1. Cu$_{4}$PbBaO$_{6}$ [C2/m, no. 12]: SCAN (remark: doubtful: it includes the strain energy of another functional's geometry) mixing energy relative to BaCu$_{2}$O$_{3}$ and PbCu$_{2}$O$_{3}$ in the Cmmm structure 0.430 meV/atom
2. wurtzite MgTe [P63mc], -2% uniaxial strain along [11-20]: DFT-PBEsol lowest zone-centre optic mode frequency (negative when imaginary) 34.93 cm-1, average electronic part of the relative permittivity 5.605, mean long-wavelength refractive index 2.368
3. Cd$_{3}$MgTe$_{3}$Se [R3m, no. 160]: hybrid DFT (HSE06) computed smallest valence-to-conduction band gap at the same k-point 1.822 eV
4. PdNiCo$_{2}$Zr$_{8}$ [P422, no. 89]: DFT-PBEsol volume 18 Å^3/atom
5. β-W, +1% strain along [110], no Poisson relaxation: DFT (r2SCAN) lowest zone-centre optic mode frequency (negative when imaginary) 97.84 cm-1
6. InBaSb [P3m1, no. 156]: rSCAN electron effective mass 0.32 m_0
7. SiGeN2O [P21]: SevenNet-0 (machine-learned potential) mixing energy relative to Si$_{2}$N$_{2}$O and Ge$_{2}$N$_{2}$O in the Cmc21 structure 2.514 meV/atom
8. Mg2TiCd [P4/mmm]: DFT-PBEsol (remark: not the ground state; without LO-TO splitting) highest phonon wavenumber at q = 0 (without LO–TO splitting) 293 cm-1